{"formula": "zinc-blende SiGe", "sg": "F-43m", "case": "vacancy of Ge next to a vacancy of Si, an ordered alloy, in its lowest form at each charge", "xc": "r²SCAN", "remark": "the spin is unsure; not checked against measurements", "relaxation volume in charge state -3 with the Fermi level at the valence band maximum [Å³]": -32.7, "relaxation volume for q = -3, E_F at the CBM [Å³]": -24.2, "minimum dE_f/dε over defect orientations for biaxial tensile strain in the (001) plane, q = -3, E_F at the VBM [meV/%]": 186, "upper bound over defect orientations of the formation energy change per unit tensile biaxial strain in the (001) plane, charge -3, Fermi level at VBM [meV/%]": 242, "strain derivative of the defect formation energy for uniaxial stress along [110] (tensile strain positive), charge state -3, E_F at the VBM, minimum over defect orientations [meV/%]": 64, "strain coefficient of the formation energy (tension positive) for uniaxial loading along [110] with free lateral relaxation, most positive over orientations, charge -3, Fermi level at E_V [meV/%]": 163}
{"formula": "MgO", "sg": "Fm-3m, no. 225", "case": "N_O–V_Mg center, charge state -2, S = 1/2, approximately C_4v symmetry", "xc": "DD-PBE0 on HSE06 geometries", "total magnesium spin population [electrons]": 0.06, "total nitrogen spin population [electrons]": 0.86, "total oxygen spin population [electrons]": 0.09}
{"formula": "gaseous Ir(dmae)2⁻", "case": "singlet, anion of: bis(2-dimethylaminoethoxo)iridium", "xc": "ωB97X-D3(BJ)", "remark": "more diffuse functions might bind the anion more; the ion is at best metastable", "Hirshfeld charge on Ir [e]": -0.12, "Hirshfeld charge on each 2-dimethylaminoethoxo ligand [e]": -0.44}
{"formula": "Ru(0001) (clean surface)", "case": "(cyclopentadienyl)tris(dimethylamido)hafnium adsorbed on a full inhibitor layer of 3-hexyne (bound by hexyne → C6H9* + ½ H2; 3.2 per nm²), less one molecule per cell,, 1.57 nm² of surface per supercell", "xc": "r²SCAN+rVV10", "closest approach of the molecule's H to any inhibitor C atom [Å]": 2.59, "z(Hf, precursor) − z(top heavy atom, undisturbed layer) [Å]": 3.5, "Bader charge of the adsorbate [e]": 0.02}
{"formula": "CH3CH2C(O)CHCHCCH* + O* -> CH3CHC(O)CHCHCCH* + OH* on Mo (110)", "xc": "harmonic transition-state theory on r²SCAN+rVV10//rev-vdW-DF2", "remark": "the same calculation in rev-vdW-DF2 missed its lab check on barriers; the barrier may be too low, as DFT didn't follow the whole path", "log10 of the forward rate constant in s⁻¹ at 200 °C, per site at unit coverages": -3.4, "log10 of the forward rate constant in s⁻¹ at 300 °C, per site at unit coverages": -0.6, "log10 of the forward rate constant in s⁻¹ at 400 °C, per site at unit coverages": 1.5, "log10(k_rev/s⁻¹) at 300 °C, per site at unit coverages": 5.4}
{"formula": "MgZn2-type Ru2Sc", "xc": "r²SCAN + SOC", "remark": "not checked against measurements", "electron-phonon coupling strength λ": 1.01, "λ_tr along the a axis": 0.932, "λ_tr,c": 0.965, "ω_ln (log-averaged phonon frequency) [meV]": 15.1}
{"formula": "Ir(111), with a quarter layer of O in fcc hollows (2×2)", "case": "O atom (bonded to 2 H, and to Ir of the surface) of intact adsorbed H2O, coverage 0.98 per nm²", "xc": "RPBE ΔSCF on r²SCAN+rVV10 geometries", "oxygen 1s electron binding energy below the Fermi level after calibration against a single experimental peak [eV]": 533.48}
{"formula": "amorphous SiO2 with 4.1 OH/nm²", "case": "reaction O-[C4H12NSi]* + Hf(OtBu)4 → O-Hf(OtBu)3* + [C4H12NSi]OtBu (Hf(OtBu)4 = tetrakis(tert-butoxo)hafnium) at a full inhibitor layer of bis(dimethylamino)dimethylsilane (bound by SiMe2(NMe2)2 + H* → SiC4H12N* + C2H7N; 2.1 per nm²), less one molecule per cell,, 1.45 nm² slab cell, gas phase at 10 Pa", "xc": "transition-state theory on rev-vdW-DF2//r²SCAN+rVV10", "remark": "not checked against measurements; crowded by its periodic images; from a constrained structure, not a true saddle; one patch of a glass that a learned potential made; the reference layer relaxed to a lower form; the slab has a lower form; with estimated vibrations", "log10 of the net rate per site in s⁻¹ at 150 °C, ignoring competing reactions": -19.8, "log10 of the net rate per site in s⁻¹ at 250 °C, ignoring competing reactions": -17.1, "log10 of the net rate per site in s⁻¹ at 350 °C, ignoring competing reactions": -15.2}